First-principles data

InGaZnO4 (amorphous, low density, 4.75 g/cm³), Zn atom (neighbours O at 1.91, 1.96, 1.96 and 2.19 Å; nearest metal Ga at 2.69 Å; 2.92 Å from the defect) at an O vacancy (charge +1; the missing O was bonded to 1 In, 1 Ga and 2 Zn; nearest metals Zn at 2.1 Å, Ga at 2.2 Å, In at 2.4 Å, Zn at 2.9 Å and Zn at 2.9 Å) by LAK on r²SCAN geometries (remark: a learned potential made the glass; this form is never the stable one in HSE06) => s-orbital spin population in the atom's PAW sphere 0.004 electrons, p-orbital spin population in the atom's PAW sphere 0.004 electrons, on-site d spin population (PAW sphere) 0.003 electrons